| Compound | Symmetry | Functional | Volume [Å³ per atom] |
|---|---|---|---|
| Li3BaCaPN4 | P-1, No. 2 | r2SCAN meta-GGA | 12.0 |